Calculated properties

Crystal	Symmetry	System	Method	Result	expt.
Mn2VF6	C2/m	-	r2SCAN+U	formation energy -2.94 eV per atom	-
tetragonal lithium copper tantalum selenide (Li2CuTaSe4)	P-42m, No. 111	-	r2SCAN	electronic permittivity by r2SCAN 4.21	-
orthorhombic thallium strontium indium telluride (Tl3SrInTe3)	Fmm2, No. 42	-	r2SCAN+rVV10	formation energy -0.73 eV per atom	-
Rb2Ti2O5	C2/c	-	r2SCAN+U	net magnetic moment 0.00 μB per atom	-
C15 CaPt2	-	-	r2SCAN	net magnetic moment 0.00 μB per atom	-
1T-niobium ditelluride	-	no spin	r2SCAN+rVV10	density 7.10 g/cm³; cohesive energy 4.44 eV/atom; states at Fermi level 0.655 per eV per atom	NbTe2 (C2/m): density 7.6 g/cm³
cubic sodium thallium chloride (Na3TlCl4)	Pm-3m, No. 221	-	r2SCAN+rVV10	net magnetic moment 0.00 μB per atom	-
orthorhombic intermetallic BaPd5Pb3	Cmcm, No. 63	-	r2SCAN	net magnetic moment 0.00 μB per atom	-
monoclinic Co2O(PO4)	C2/c, No. 15	-	PBE0	calculated band gap 3.10 eV	-
KLa2CuSe6	C2/c	-	r2SCAN	net magnetic moment 0.00 μB per atom	-
Fe3CrO6	C2	-	r2SCAN+U	volume 10.8 Å³ per atom	-
Ba2InTaO6	Fm-3m	-	r2SCAN	calculated band gap 4.80 eV	-